At the HSE12 level, the LiAuH2(11-20) surface (R-3m, no. 166) (14.1 Å thick film) shows an ionization energy of 5.39 eV.
According to SevenNet-0 (machine-learned potential), Ni2AuSn2Sb2 (R-3m, no. 166) has a Voigt–Reuss–Hill shear modulus of 14.47 GPa, a modulus of elasticity (Hill average) of 41.00 GPa, an elastic stiffness coefficient c11 of 109.7 GPa, an elastic stiffness coefficient c12 of 73.07 GPa, an elastic stiffness coefficient c13 of 70.51 GPa and an elastic stiffness coefficient c33 of 96.10 GPa.
According to DFT (PBEsol), an Ir atom occupying a Co lattice site (Ir_Co) in NbRuCo4 (F-43m, no. 216) (1 in every 16 substituted) has an electronic density of states near the Fermi level (within about 0.4 eV) of 1.371 states/eV per atom, a DOS spin polarization near EF of -35.37 %, a net μ_spin per cell of 21.28 μB and a largest on-site spin moment of 1.383 μB.
At the HSE06 hybrid DFT level, a neutral vacant Bi site (Vac_Bi) in Pd6ZnBi (P4/mmm, no. 123) (32-atom supercell) shows an electronic density of states near the Fermi level (within about 0.4 eV) of 0.606 states/eV per atom.
According to r2SCAN meta-GGA, a N atom occupying an O lattice site (N_O) (site 1 of 4) in MoInO4 (P21/c, no. 14) (1 in every 32 substituted) has a substitution energy E_sub of 3.15 eV.
At the HSE12s level, the Sc2RuCo(1 1 0) surface (Fm-3m, no. 225) (6.6 Å thick film) shows a calculated bandgap of 0.00 eV.
At the BLYP level, Cu substituting for Ti in baddeleyite-type TiO2 (P21/c) (1 in 8) shows a net μ_spin per cell of 1 μB and a largest on-site spin moment of 0.370 μB.
According to HSE06 hybrid DFT, a Mn atom occupying an Al lattice site (Mn_Al) (site 1 of 3) in ZrGa2-type TiAl2 (1 in every 24 substituted) (remark: doubtful) has a net μ_spin per cell of 3.315 μB.